DFT results

W₂Mn₄O₉ (Cc, monoclinic) | r²SCAN+U | largest site-resolved magnetic moment: 4.15 Bohr magnetons | magnetic polarization J: 0.54 T | FM stabilisation energy against the most favourable competing order: -36 meV per magnetic atom